{"compound": "F-covered α-cristobalite SiO₂(101), 4.9 F per nm²", "system": "etch step (*O)SiF3 + Cl(g) → *O• + SiClF3(g) (Cl• breaking the last Si-O back bond, from the Si side; once the site has reacted with 2 HF), periodic surface cell, 1.63 nm² in area", "method": "r2SCAN+rVV10", "zero-point correction to the activation barrier (from the adsorbed state) [eV]": -0.06}
{"compound": "clean (111)B surface of GaAs with 2×2 reconstruction", "system": "reaction GaCl3(g) → GaCl2* + Cl* (dissociative adsorption) at two atoms of one trimer (bare As and bare As), slab model with a 1.66 nm² lateral cell", "method": "r2SCAN+rVV10", "zero-point correction to the activation barrier (from the adsorbed state) [eV]": -0.02, "zero-point correction to the transition-state energy (relative to the separated reactants) [eV]": -0.01, "zero-point correction to the adsorption energy before reaction [eV]": 0.02, "zero-point correction to the reaction energy (from the separated reactants to the product) [eV]": 0.01}
{"compound": "(0001) face of β-Si₃N₄ bearing 6.0 NH₂ and 6.0 NH per 100 Å²", "system": "reaction N-Zr(NMe2)3* + N2H4 → N-Zr(NMe2)2(NHNH2)* + HNMe2 (co-reactant's ligand exchange; following N-H* + Zr(NMe2)4 → N-Zr(NMe2)3* + HNMe2; the grafted Zr is bonded to one NH and one NH2 of the surface), simulation box cross-sectional area: 1.50 nm2", "method": "r2SCAN+rVV10", "zero-point correction to the activation barrier (from the adsorbed state) [eV]": -0.14, "zero-point correction to the transition-state energy (relative to the separated reactants) [eV]": -0.11, "zero-point correction to the reaction energy (from the separated reactants to the separated products) [eV]": 0.01}